DFT results

Q: What does PBEsol give for Sc4In3N7 [R-3m] (+2% biaxial strain in the (0001) plane, other dimensions held)?
A: The calculated band-gap energy is 1.04 eV.